Calculated properties

formula, case, functional, remark, result
4H-carborundum, "substitutional Au impurity at the Si site, 4H phase, Si h-site, charge q = 0, 3 unpaired spins, defect density 1e20 cm⁻³", PBEsol (partly with r²SCAN force constants) + T-matrix and Boltzmann transport, "the same calculation in r2SCAN missed its lab check; leaves out scattering by the defect's spin or reorientation; from a small supercell, whose images affect the defect strongly", mean phonon-defect scattering rate from the mass change alone (2 THz) 5.2 ns⁻¹; mean phonon-defect scattering rate from the mass change alone (3 THz) 80 ns⁻¹; mean phonon-defect scattering rate from the mass change alone (4 THz) 800 ns⁻¹; mean phonon-defect scattering rate from the mass change alone (6 THz) 110 ns⁻¹; mean phonon-defect scattering rate from the mass change alone (8 THz) 60 ns⁻¹; mean phonon-defect scattering rate from the mass change alone (12 THz) 67 ns⁻¹
bcc elemental tantalum, -, r²SCAN, not checked against measurements, share of the projected density of states at the Fermi level (Ta s orbitals) 9 %; share of the projected density of states at the Fermi level (Ta p orbitals) 7 %; share of the projected density of states at the Fermi level (Ta d orbitals) 85 %
low-cristobalite SiO2 (101) facet terminated by single silanols at 4.9/nm², "Al atom (bonded to 3 C, and to O of the surface) of intact adsorbed AlEt3, at a coverage of 0.61/nm²", r²SCAN+rVV10, -, shortest bond length Al-C 1.98 Å; longest bond length Al-C 2.00 Å; bond length Al-O (to the surface) 2.00 Å; height above the adsorbate-free surface's top heavy atom 1.9 Å
Tb-substituted polar orthorhombic ZrO2 with Tb on 6.25% of cation sites and 1.56% of the O sites vacant to compensate it, "zero pressure, one Zr30Tb2O63 SQS", GGA-PBEsol, not checked against measurements, lattice constant a 5.261 Å; lattice constant b 5.075 Å; lattice constant c 5.109 Å
"amorphous multicomponent oxide with In, Ga and Zn cations in a mole ratio of 10:1:1", "In atom (bonded to 6 O; 3.07 Å from the defect) at interstitial H (charge -1; as a hydroxyl; nearest metals Ga at 2.4 Å, In at 2.8 Å, In at 3.0 Å, In at 3.1 Å and In at 3.1 Å)", r²SCAN, "not checked against measurements; a learned potential made the glass; metals trap two of the electrons, and in HSE06 such forms are almost never as stable as charge +1; includes a lasting rearrangement of the glass; without the cell's charged background, about 0.2 eV higher per unit of positive charge; with the core hole its sign may differ", initial-state In 1s binding-energy shift (relative to its element's mean in the defect-free film) -0.76 eV; initial-state In 1s binding-energy shift (relative to the same atom without the defect) -0.03 eV
"amorphous multicomponent oxide with In, Ga and Zn cations in a mole ratio of 3:1:2", "Zn atom (bonded to 4 O at 1.87 to 2.02 Å), pristine, quenched model 2", HSE06 on r²SCAN geometries, such values missed their lab check; a learned potential made the glass, quadrupole coupling C_Q of ⁶⁷Zn -31.6 MHz
CsCl-structure NiAl(100) (Al-terminated) with one F_ads per cell, simulation cell covering 131 Å² of surface, r²SCAN, -, mean Al-F bond length between added atoms and the substrate 1.68 Å
"hydrogen-occupied oxygen vacancy (one H) in a-In-Ga-Zn-O, metal atomic ratio In:Ga:Zn = 3:2:1", mean over 3 sites with 2×In + 2×Ga around each, HSE06, a learned potential made the glass; not checked against measurements, "reaction energy per H of filling the vacancy from H2 gas (negative if favourable) (charge +2 when empty and +1 when filled, Fermi level at the conduction band minimum) -0.31 eV"